{"formula": "bare GaAs(110)", "case": "etch step SOCl2(g) → Cl (on 1 Ga) + SOCl (on 1 As) (SOCl2 breaking its S-Cl bond), 1.35 nm² cell", "xc": "HSE06-D3(BJ)//r2SCAN+rVV10", "remark": "its k-points omit Γ, so the gap may be too wide", "calculated thin-slab bandgap (before the etch step, surface states included) [eV]": 2.03, "highest occupied orbital energy of the initial slab on the absolute vacuum scale [eV]": -5.70, "vacuum-referenced lowest unoccupied eigenvalue of the slab prior to the step [eV]": -3.67, "calculated E_gap (thin slab, incl. surface states, TS) [eV]": 2.03, "calculated Eg of the thin slab with adsorbed products, surface states included [eV]": 2.00}
{"formula": "reconstructed OH-terminated amorphous InGaZnO4 surface with 5.2 HF/nm² added", "case": "recoil ejection of ZnF from the surface, kick along the outward surface normal applied to ZnF as a unit, bridging ligands included, 3 Zn-O, 1 Zn-F and 1 F-Zn surface bonds, Zn 3.80 Å beneath the topmost atom, 1.16 nm² supercell, T = 0 K", "xc": "r2SCAN molecular dynamics", "remark": "not checked against measurements; a learned potential made the glass", "outward E_kin of ZnF2(OH2) after escape (estimate for 11.58 eV recoil) [eV]": 0.42, "outward E_kin of ZnF2(OH2) after escape (estimate for 12.22 eV recoil) [eV]": 0.77}
{"formula": "transition state of the gas-phase protolysis Pt(MeCp)(CH3)2(OH) + H2O → Pt(MeCp)(CH3)(OH)2 + CH4", "case": "via the spin-singlet route", "xc": "ωB97X-D3(BJ)", "length of the Pt-C bond being cleaved [angstrom]": 2.28, "Mayer bond order (MBO) of the Pt–C bond being broken": 0.50, "length of the H-O bond being cleaved [angstrom]": 1.25, "Mayer bond order (MBO) of the H–O bond being broken": 0.43, "Pt-O distance (forming bond) [angstrom]": 2.08, "Mayer bond order of the developing platinum–oxygen bond": 0.53}
{"formula": "reaction SiI* + H* → HI* + Si* on Si-terminated NiSi2(111) precovered with 15.6 Si per nm²", "case": "1.15 nm² of surface per periodic cell", "xc": "rev-vdW-DF2", "remark": "this method missed its lab check on clean surfaces' barriers; the surface itself rearranges; no saddle, and the path may rise further", "barrier along the proposed path, relative to the separately adsorbed reactants [eV]": 1.68}
{"formula": "p(2×2) asymmetric-dimer model of clean Ge(100)", "case": "one impact of a neutral 15 eV Ar atom, incident at 0° to the surface normal, trajectory 1.00 Å and 1.57 Å from two Ge atoms at 1.6 Å and 3.0 Å below the top respectively, 0 K slab, depth zero at the host's highest atom and increasing inward", "xc": "r2SCAN molecular dynamics", "remark": "one trajectory, not a mean", "Ek(slab) after 44 fs [eV]": 2.66, "Ek(slab) after 56.1 fs [eV]": 4.23, "Ek(slab) after 79.5 fs [eV]": 4.31, "Ek(slab) after 135.7 fs [eV]": 3.63, "Ek(slab) after 180.7 fs [eV]": 2.04, "Ek(slab) after 210.6 fs [eV]": 2.15}
{"formula": "transition state in the aqueous cleavage of the Si-F bond of Si(SiH3)3-F (a cluster model of silicon after a halogen's etch) by acid hydrolysis with H3O⁺", "case": "2 further explicit waters, etchant at 1 mol/L, direct path with no adduct; at this point: Si-O forms, Si-F breaks and H transfer", "xc": "B3LYP-D4/C-PCM", "internuclear distance of the scissile Si–F bond to the leaving group [angstrom]": 2.140, "magnitude of the imaginary vibrational frequency [cm⁻¹]": 170, "Si-O distance (forming bond) [angstrom]": 1.909, "attack angle relative to the bond to the leaving group [degrees]": 177}
{"formula": "zinc-blende SZn", "sg": "F-43m, #216", "case": "Ar interstitial", "xc": "DD-RSH-CAM", "remark": "the carriers may be the host's own; a lower state may be missing; this method missed its lab check", "charge-state transition level (0/+2) referenced to the VBM [eV]": 1.49, "charge-state transition level (0/+2) under the CBM [eV]": 2.61}
{"formula": "the aqueous cleavage of the Si-O bond of Si(CH3)2(OH)-OSiH3 (a cluster model of a low-k organosilicate) by F⁻ with NH4⁺", "case": "3 further explicit waters, etchant at 1 mol/L, its parts already together, associative path", "xc": "ωB97M-V/C-PCM//B3LYP-D4", "remark": "this method missed its lab check; the change with temperature is unreliable", "log₁₀(k_TST/s⁻¹) per bond (80 °C, [preassociated etchant] = 1 M)": 0.7}
{"formula": "a free-standing (111) film of 6 cation layers cut from polar orthorhombic (Pca21) ZrO2", "case": "polar axis c, with 1 × (OH⁻ added on the positive face and H⁺ added on the negative face), doped with 2 Gd for Zr and 1 O vacancy per 46 Å² cell, dopants in the outermost cation layer at the polarization's negative face", "xc": "LDA on r2SCAN+rVV10 geometries", "remark": "not checked against measurements; includes a lasting rearrangement of the host; sensitive to the arrangement of H", "E_vac offset change vs. undoped film (P+ face minus P− face) [eV]": 0.68}
{"formula": "dangling bond on a Si atom bonded to three O, with F added, near the interface of SiO2 on Si(111)", "case": "a-SiO2 side of interface 2, d = 4.8 Å", "xc": "r²SCAN", "remark": "one site in one model; the site was built around H, so may be tight; a lower structure may be missing; not checked against measurements", "fluorine binding energy (positive when bound, relative to the free atom) for a charge-conserving reaction at q = 0 [eV]": 7.11, "binding energy referenced to a single F atom in vacuum (p-type limit with EF at the Si VBM, positive for exothermic binding) [eV]": 7.11, "binding energy relative to an isolated F atom with the Fermi level at Si midgap (positive = bound) [eV]": 7.11, "binding energy relative to an isolated F atom with the Fermi level at the Si conduction band minimum (positive = bound) [eV]": 7.11}
{"formula": "CuAu-I ordered InGaAs2", "sg": "P-4m2", "case": "Ag on Ga's site, an ordered alloy, in its lowest form at each charge", "xc": "HSE06", "remark": "a charge isn't stable at this strain; not checked against measurements", "(-1/-2) charge transition level above the VBM at +2% biaxial strain in the (001) plane [eV]": 0.580}
{"formula": "one adsorbed palladium atom at a step with a triangular microfacet (B type) on the (0001) surface of hafnium", "xc": "transition-state theory on PBEsol", "remark": "the same calculation in r2SCAN+rVV10 missed its lab check on barriers; only a scale, as the barrier is under 3 kT", "ledge-diffusion hop rate per path along the step bottom at 250 °C [s⁻¹]": 7.7e+10, "ledge-diffusion hop rate per path along the step bottom at 400 °C [s⁻¹]": 1.4e+11}
{"formula": "clean Ag(111)", "case": "ordered monolayer of the sulfonic acid C4H10O3S (R-SO3H → RSO3* + ½ H2, R = butyl), surface density 4.63 molecules per nm², 1 in each cell", "xc": "optB88-vdW on rev-vdW-DF2 geometries", "remark": "not checked against measurements; noisy by about 0.05 eV", "work function of the bare surface [eV]": 4.78}
{"formula": "MoN", "sg": "Pnma", "case": "interstitial O, O takes a site of N and pushes that atom out, under 1 bar of O2, if no compound forms", "xc": "PBEsol on rescaled r2SCAN geometries", "remark": "not checked against measurements; the defect's cell may have distorted, which slightly raises its energy; the lowest interstitial has a host atom off its site, which may take a high barrier to reach; in the undisturbed crystal it would dissolve less, bind to vacancies much more strongly and perhaps move faster", "log₁₀ solubility of O (O/host atomic ratio) at 100 °C": -21.5, "log₁₀ solubility of O (O/host atomic ratio) at 400 °C": -13.9, "log₁₀ solubility of O (O/host atomic ratio) at 800 °C": -10.3}
{"formula": "c-BN", "case": "complex formed by Mg on the B site and a H interstitial, charge -1, spin 1/2, about C3v symmetry, nucleus: N with 4 B at 1.56 to 1.59 Å, 3.14 Å from the atom with the most spin, mean of 3 alike", "xc": "r2SCAN on HSE06 geometries", "remark": "this charge is never the stable one; in a test radical the isotropic part was over 25% off the all-electron value", "¹⁴N isotropic hyperfine coupling constant [MHz]": 6.91, "¹⁴N anisotropic hyperfine constant b (A∥ = a + 2b) [MHz]": 0.21}
{"formula": "AlNTi2", "sg": "P6_3/mmc, #194", "case": "O bound to the N vacancy, O coordination: 6 Ti, incl. E_f(V_N) vs. elemental N, O source: O2 gas", "xc": "PBEsol on rescaled r2SCAN geometries", "remark": "not checked against measurements", "dissolution energy neglecting zero-point vibrations [eV]": -1.10, "ΔE_sol (with r2SCAN ZPE correction) [eV]": -1.06}
{"formula": "SiO2 (amorphous, surface OH: 4.1 nm⁻²)", "case": "band of the Hf-N stretch of N bonded to two C and Hf (mixed with the rock of CH3 bonded to C; the higher in wavenumber of 2 such; one mode per cell) at the reacting site before the step O-H* + O-Hf(NEtMe)3* → (O)2Hf(NEtMe)2* + HNEtMe (earlier: Hf(NEtMe)4 binds at O-H and loses NEtMe as HNEtMe), cell covering 1.5 square nanometres", "xc": "r2SCAN+rVV10", "remark": "one small patch, and a learned potential made the glass", "d_avg of the bonds involved in the stretching mode [angstrom]": 2.008, "interatomic force constant along the bond axis, from the Cartesian Hessian [eV/Å²]": 20.1, "contrib. of named motion to band [%]": 32}
{"formula": "hydroxylated hexagonal La2O3(0001), with 10.0 OH per nm²", "case": "C atom (in C3H7AlO; bonded to 3 H and C; one of 2 alike) of the adsorbed product of the step O-H* + O-AlMe(OiPr)* → (O)2Al(OiPr)* + CH4 (earlier: AlMe2(OiPr) monomer binds at O-H and loses Me as CH4), coverage 0.83 per nm²", "xc": "r2SCAN ΔSCF on r2SCAN+rVV10 geometries", "remark": "not checked against measurements; one of several forms of this termination; the surface is metastable, as it has a lower form; the product may have lower forms; a little less sure, as it converged slowly", "carbon 1s core-electron binding energy shift (ΔCEBE) relative to C bonded to 3 H and one C in gaseous (CH3)2AlOCH(CH3)2 [eV]": -1.13, "final-state (screening) contribution to the C 1s core-level binding-energy shift relative to C bonded to 3 H and C in gaseous AlMe2(OiPr) [eV]": -0.87}
{"formula": "vitreous GeS2", "case": "reaction S-S + CH3OH → S-OCH3 + H-S of one molecule with one S-S bond, at one 2.06 Å bond picked for a low product, with the attacked S bonded to 1 S and 1 Ge, and the leaving S to 1 S and 1 Ge at an angle of 95° to the bond, at the transition state", "xc": "r2SCAN+rVV10", "remark": "a learned potential made the glass; the highest of 2 saddles", "imaginary frequency ωi of the unstable mode in an otherwise rigid glass [cm⁻¹]": 686, "internuclear distance r(S–S), attacked atom to leaving atom [angstrom]": 2.08, "distance between the attacked S and the O of the molecule [angstrom]": 2.34, "O–H distance (O from the molecule, H the transferred atom) [angstrom]": 1.93, "distance between the leaving S and the transferred H [angstrom]": 1.40}
{"formula": "bare diamond(100), with symmetric dimers (2×1)", "case": "surface C atom (bonded to 3 C, and to Si of the adsorbate; 0.2 Å above the adsorbate-free surface's top heavy atom) beside reacted SiMe3(NMe2) (split into C4H12NSi (on C) and CH3 (on C)), coverage 0.99 per nm²", "xc": "PBEsol ΔSCF on r2SCAN+rVV10 geometries", "remark": "its lab check passed, but had no case like this; other products may be lower", "C 1s binding energy (referenced to the vacuum level of the adsorbate-free surface, calibrated to one measured line) [eV]": 290.32, "C 1s binding energy shift relative to the substrate peak [eV]": -0.75}
{"formula": "bare Ru(0001)", "case": "surface Ru atom (bonded to 9 Ru, and to O of the adsorbate; 0.1 Å above the adsorbate-free surface's top heavy atom; one of 3 alike) beside intact adsorbed Hf(OtBu)4, coverage 0.63 per nm²", "xc": "RPBE ΔSCF on r2SCAN+rVV10 geometries", "remark": "its lab check passed, but had no case like this", "Ru 3d5/2 BE (vs. EF, one-point calibration to experiment) [eV]": 279.83, "Ru 3d5/2 binding energy shift relative to the substrate peak [eV]": -0.17}
{"formula": "amorphous gallium-zinc oxide (5:1 Ga:Zn)", "case": "O atom (bonded to 2 Ga and 2 Zn; 2.89 Å from the defect) at interstitial H (charge -1; as H on metal; nearest metals Ga at 1.5 Å, Zn at 2.2 Å, Ga at 2.7 Å, Ga at 3.0 Å and Ga at 3.3 Å)", "xc": "r²SCAN", "remark": "not checked against measurements; a learned potential made the glass; usually not the lowest form at this charge; includes a lasting rearrangement of the glass; without the cell's charged background, about 0.2 eV higher per unit of positive charge; with the core hole its sign may differ", "O 1s binding energy shift in the initial-state approximation, relative to the O mean in the pristine film [eV]": -0.27, "O 1s BE shift (initial state only, same atom, defective minus pristine) [eV]": 0.19}
{"formula": "hydroxylated anatase TiO2(001), with 4.7 terminal OH per nm²", "case": "surface Ti atom (bonded to 5 O, and to O of the adsorbate; 1.6 Å below the adsorbate-free surface's top heavy atom) beside intact adsorbed BuOH, coverage 0.78 per nm²", "xc": "r2SCAN ΔSCF on r2SCAN+rVV10 geometries", "remark": "the real surface's full reconstruction is left out; its calibration, in a metal, may not carry over; less sure for a transition metal in a compound", "Ti 2p3/2 binding energy (referenced to the vacuum level of the adsorbate-free surface, calibrated to one measured line) [eV]": 463.53}
{"formula": "monoclinic (P21/c) ZrO2 with Sr on 6.25% of the cation sites and Nb on 12.5% of the cation sites", "case": "stress-free, one quasi-random Zr26Nb4Sr2O64 cell", "xc": "HSE06", "remark": "not checked against measurements", "calculated bandgap energy (counting any defect levels) [eV]": 4.6}
{"formula": "gaseous AlCl2(iPr-amd)", "case": "name: dichloro(N,N'-diisopropylacetamidinato)aluminium", "xc": "ωB97X-D3(BJ)", "Hirshfeld charge of the aluminum atom [e]": 0.44, "Hirshfeld charge q(Cl) per atom [e]": -0.25, "Hirshfeld charge on the iPr-amd (N,N'-diisopropylacetamidinato) ligand [e]": 0.07}
{"formula": "the reaction CH2OH* → HCHO* + H* on Si-terminated ZrSi2(021) (axes c < a < b)", "xc": "r2SCAN+rVV10//rev-vdW-DF2", "remark": "not checked against measurements", "reaction energy for separately adsorbed reactants and products [eV]": -0.39}
{"formula": "hydrolytic Si-O bond scission of Si(OH)3-OPO(OH)2 (PSG cluster) in water, assisted by NH3", "case": "3 additional explicit H₂O, etchant at 1 mol L⁻¹, associative reaction path", "xc": "ωB97M-V/C-PCM//B3LYP-D4", "remark": "this method missed its lab check; in ωB97M-V/SMD it lies below a neighboring minimum, so is no barrier from that side", "ΔG‡(TS2) with respect to the separated reactants for Si–O bond scission at 25 °C [kJ/mol]": -16.3}
{"formula": "SiH3N(CH3)2 on tetragonal MoSi2(112), Si-terminated, precovered with N(CH3)2 (4.0 nm⁻²)", "case": "1.24 nm² of surface per periodic cell", "xc": "optB88-vdW//rev-vdW-DF2", "remark": "the same calculation in rev-vdW-DF2 missed its lab check on clean surfaces; it binds differently on the clean surface", "ΔΔE_ads vs. clean surface (positive = weaker binding) [eV]": 0.78}
{"formula": "AlN(10-10) with NH2 and H coadsorbed one per site on all first-layer Al and N atoms respectively", "case": "band of the free N-H stretch of hydrogen-bonded NH2 bonded to Al (one mode per cell) at the reacting site before the step N-H* + N-Hf(NH2)3* → (N)2Hf(NH2)2* + NH3 (earlier: HfCl4 binds at N-H and loses Cl as HCl, then NH3 replaces the grafted group's Cl with NH2, releasing HCl (three times)), cell covering 0.9 square nanometres", "xc": "GGA-PBEsol", "remark": "not checked against measurements; another conformer than in r2SCAN+rVV10; rough, from few k-points", "sum of the two in-plane components of the infrared intensity per cell [km/mol]": 40}
{"formula": "gaseous Ru(CO)3(tBu-dad)", "case": "name: tricarbonyl(1,4-di-tert-butyl-1,4-diazabutadiene)ruthenium", "xc": "G0W0@ωB97X-D3(BJ)//ωB97X-D3(BJ)", "remark": "not checked against measurements", "EB of occupied level 25 (numbered from the HOMO, degenerate levels grouped) [eV]": 18.2, "EB of occupied level 26 (numbered from the HOMO, degenerate levels grouped) [eV]": 18.4, "EB of occupied level 27 (numbered from the HOMO, degenerate levels grouped) [eV]": 18.6, "EB of occupied level 28 (numbered from the HOMO, degenerate levels grouped) [eV]": 19.1, "EB of occupied level 29 (numbered from the HOMO, degenerate levels grouped) [eV]": 21.7, "EB of occupied level 30 (numbered from the HOMO, degenerate levels grouped) [eV]": 22.5}
{"formula": "alpha-GaN", "case": "complex formed by Mg on the Ga site and Mn on the Ga site, charge -1, spin 2, about Cs symmetry, nucleus: Ga with 4 N at 1.92 to 1.95 Å, 3.21 Å from the atom with the most spin, mean of 2 alike", "xc": "DD-PBE0 on HSE06 geometries", "remark": "the isotropic part lacks core polarization", "⁶⁹Ga isotropic hyperfine coupling [MHz]": 13.9, "b(⁶⁹Ga) (axial hf term, A∥ = a + 2b) [MHz]": 0.93}
{"formula": "Zn at the Σ19(331)[1-10] STGB in fcc Cu", "case": "solute swapped for a Cu atom 1.8 Å from the plane of the boundary, one per 1.11 nm² of boundary area", "xc": "r²SCAN", "remark": "this method missed its lab check", "segregation energy relative to a substitutional site in bulk Cu (negative = favorable segregation) [eV]": -0.03}